Formula  Space group  Case  Theory  Result
ScZr₅Be₂B₁₀  Amm2, orthorhombic  spin-orbit: if heavy  r²SCAN  lowest principal value of ρ_e-ph at 300 K from r2SCAN with any correction for spin-orbit interaction 8.50 μΩ·cm; resistivity anisotropy ρ_max/ρ_min (r2SCAN, with any spin-orbit correction) 2.08; ρ_ph(77 K) from Ziman's formula (r2SCAN, with any SOC correction) 0.51 μΩ·cm; phonon-limited (1/ρ)(dρ/dT) at T = 300 K 0.515 % per K; r2SCAN Drude scattering time τ of electrons at 300 K, including any SOC correction 24.5 fs; ω_p (r2SCAN + SOC correction, if any) 4.37 eV
NbBeSi  P6₃/mmc, hexagonal  spin-orbit: if heavy  r²SCAN  lowest principal value of ρ_e-ph at 300 K from r2SCAN with any correction for spin-orbit interaction 12.44 μΩ·cm; resistivity anisotropy ρ_max/ρ_min (r2SCAN, with any spin-orbit correction) 1.57; ρ_ph(77 K) from Ziman's formula (r2SCAN, with any SOC correction) 1.92 μΩ·cm; temperature coefficient of the phonon-limited resistivity at 300 K (r2SCAN, with any spin-orbit correction) 0.396 % per K; r2SCAN Drude scattering time τ of electrons at 300 K, including any SOC correction 10.8 fs; ω_p (r2SCAN + SOC correction, if any) 5.25 eV